Cu2HgTiS4 in I-42m was studied in GGA-PBEsol, where its CBM effective mass equals 0.64 m0.